Simulation summary

ordered Mg0.5Hg0.5I (P63/mmc) was studied in r²SCAN, where its a equals 4.145 Å, its c lattice constant equals 23.04 Å, its mass density equals 4.636 g/cc and its ⟨d_NN⟩ equals 3.213 Å. Within GGA-PBEsol, InPtCu2 (I4/mmm) is found to have a softest optical mode frequency at q = 0 (negative if unstable) of 89.04 cm-1. Within TASK, AcKSe2 (R-3m) (-3% biaxial strain in the (0001) plane) is found to have a computed minimum direct energy gap of 3.998 eV. CuHfSn (P63mc) was studied in GGA-PBEsol, where its volume per atom equals 17.9 Å³ per atom. Within r2SCAN+SOC, CuCo3NbTa (R3m) ((0001) plane strained biaxially by +1.5%) is found to have a volume per atom of 12.9 Å³ per atom. FeSc3O (Pm-3m) was studied in GGA-PBEsol, where its enthalpy of formation equals -1.19 eV atom⁻¹. Pd6FeCoAg4 (I4/mmm) was studied in rVV10 (remark: not the ground state; doubtful: it includes the strain energy of another functional's geometry), where its excess enthalpy over a mechanical mixture of P4/mmm Pd3FeAg2 and P4/mmm Pd3CoAg2 equals -9.508 meV/atom. PtNiCa2N (P4/mmm) was studied in GGA-PBEsol, where its bulk modulus B_0 equals 96 GPa. Within EAM (force field), Mo6Ta (R-3m) ((0001) plane strained biaxially by +1%) is found to have a ΔE vs. the undeformed cell of 4.151 meV/atom and an average in-plane stress (tensile positive) of 4.165 GPa. SnCa2O4 (Pbam) (pressure: 12 GPa) was studied in r²SCAN, where its total (electronic + ionic) dielectric constant equals 9.8. Within SCAN, Ag2Al2Se3S (C2) (remark: doubtful: it includes the strain energy of another functional's geometry) is found to have an enthalpy of formation of -0.76 eV atom⁻¹. Within PET-OMat-S (machine-learned potential), hexagonal close-packed Lu ((11-20) plane strained biaxially by +2%) (remark: without LO-TO splitting) is found to have a top zone-centre optical mode of 106 cm-1. Within r²SCAN, AlGaB2Sb4 (Amm2) is found to have an enthalpy of formation of 0.21 eV atom⁻¹. Within GGA-PBEsol, Na3KN4Cl2 (Cm) is found to have an electronic DOS in a window of about ±0.4 eV centered on the Fermi energy of 0.429 states/eV per atom, a Hill shear modulus of 12.22 GPa, an aggregate Young's modulus Y (VRH) of 31.32 GPa, a frequency of the highest optical mode at Γ in the computed cell of 1882 cm-1, an excess enthalpy over a mechanical mixture of C2/m K2N2Cl and C2/m Na2N2Cl of 11.58 meV/atom and a Poisson's ratio (Hill) of 0.281. Ag2In2Sb (P-3m1) was studied in r2SCAN+rVV10, where its volume per atom equals 23.8 Å³ per atom. Within EAM (force field), TaW5 (Cmmm) is found to have a volume per atom of 16.1 Å³ per atom.